DFT results

| Formula | System | Functional | Remark | Electronic energy of the doublet relative to the quartet [eV] |
|---|---|---|---|---|
| gaseous Ru(PMe3)⁺ | quartet, cation of: (trimethylphosphine)ruthenium | r2SCAN-D4//ωB97X-D3(BJ) | the doublet is spin-contaminated, so the true gap may differ much | 0.53 |
| gaseous Mo(OMe)3 | name: trimethoxomolybdenum | PBE0-D3(BJ)//ωB97X-D3(BJ) | - | 0.58 |
| gaseous RuF(CO) | name: carbonylfluororuthenium | B2GP-PLYP-D3(BJ)//ωB97X-D3(BJ) | the doublet is spin-contaminated, so the true gap may differ much | 0.40 |
| gaseous MoCl3(NMe2)⁻ | quartet, anion of: trichloro(dimethylamido)molybdenum | PBE0-D3(BJ)//ωB97X-D3(BJ) | - | 0.57 |
| gaseous MoCl2(NCMe)⁻ | quartet, anion of: (acetonitrile)dichloromolybdenum | ωB97M-V//ωB97X-D3(BJ) | a ground state's spin is unsure | 0.15 |
| gaseous Co(OAc)2 | name: bis(acetato)cobalt | B2GP-PLYP-D3(BJ)//ωB97X-D3(BJ) | - | 0.69 |
| gaseous MnCl(CO)2⁻ | quartet, anion of: dicarbonylchloromanganese | r2SCAN-D4//ωB97X-D3(BJ) | the doublet is spin-contaminated, so the true gap may differ much; a ground state's spin is unsure | -0.12 |
| gaseous Co(EtCp)H | name: (ethylcyclopentadienyl)hydridocobalt | PBE0-D3(BJ)//ωB97X-D3(BJ) | the doublet is spin-contaminated, so the true gap may differ much | 0.65 |
| gaseous MoCpMe⁺ | quartet, cation of: (cyclopentadienyl)(methyl)molybdenum | PBE0-D3(BJ)//ωB97X-D3(BJ) | - | 0.40 |
| gaseous NbO(OMe)⁻ | quartet, anion of: methoxooxoniobium | B2GP-PLYP-D3(BJ)//ωB97X-D3(BJ) | the doublet is spin-contaminated, so the true gap may differ much; a ground state's spin is unsure | 0.08 |
| gaseous MoCp(NH2)⁺ | quartet, cation of: amido(cyclopentadienyl)molybdenum | ωB97M-V//ωB97X-D3(BJ) | the doublet is spin-contaminated, so the true gap may differ much | 0.41 |
| gaseous RhOI⁻ | quartet, anion of: iodooxorhodium | PBE0-D3(BJ)//ωB97X-D3(BJ) | the doublet is spin-contaminated, so the true gap may differ much | 0.27 |